Simulation summary

* gallium(III) phosphide (F-43m, no. 216), As on Ga's site at the Ga core of the 90° Shockley partial, Burgers vector 1/6⟨112⟩, line along ⟨110⟩, glide plane (111), core structure: glide set, with the double-period reconstruction, one defect per 15.4 Å of line: r2SCAN dNN(As) at the dislocation core, q = +2 2.35 Å, Loewdin partial charge of the arsenic atom at the dislocation core, for overall defect charge +2 0.25 e, lowest-energy site to core center distance (q = +2) 3.0 Å, excess Voronoi volume of its most stable site in the clean dislocation core, for charge state +2 4.7 %